First-principles data

Task: estimate the HISS result for a Ga dangling bond (backed by two As and one O) with added NH2 near the interface of Al2O3 on cation-terminated In0.5Ga0.5As(001) (in the In$_{0.5}$Ga$_{0.5}$As layer, 0.3 Å from its lower cation-terminated (001) boundary with Al$_{2}$O$_{3}$ (interface 2)) (remark: one site in one model; the site was built around H, so may be tight; a lower structure may be missing; the passivant also bonds to other atoms; not checked against measurements).
Answer: passivation reaction energy (negative if exothermic) exchanging atoms with N2 molecules and H2 molecules (Fermi level at mid-gap of In0.5Ga0.5As) -1.19 eV and passivation reaction energy (negative if exothermic) from NH3, releasing 1/2 H2 (Fermi level at mid-gap of In0.5Ga0.5As) 0.03 eV

Q: What does r²SCAN+rVV10 give for the sulfur vacancy with added NH near the interface of amorphous Al$_{2}$O$_{3}$ on monolayer MoS$_{2}$ (1.5 Å from interface 1, on the MoS$_{2}$ monolayer side) (remark: one site in one model; not checked against measurements)?
A: The passivation reaction energy (negative if exothermic) exchanging atoms with N2 molecules and H2 molecules (Fermi level at mid-gap of monolayer MoS2) is -2.94 eV and the passivation reaction energy (negative if exothermic) from NH3, releasing H2 (Fermi level at mid-gap of monolayer MoS2) is -1.95 eV.

Q: What does r2SCAN give for a Si dangling bond (backed by one Ge, one O and one Si) with added NH2 near the interface of HfO2/SiO2 on Si0.5Ge0.5(001) strained to Si (0.6 Å into the Si$_{0.5}$Ge$_{0.5}$ from interface 1, its upper (001) face against SiO$_{2}$) (remark: one site in one model; the site was built around H, so may be tight; a lower structure may be missing; not checked against measurements)?
A: The passivation reaction energy (negative if exothermic) exchanging atoms with N2 molecules and H2 molecules (Fermi level at mid-gap of Si0.5Ge0.5) is -2.47 eV and the passivation reaction energy (negative if exothermic) from NH3, releasing 1/2 H2 (Fermi level at mid-gap of Si0.5Ge0.5) is -1.48 eV.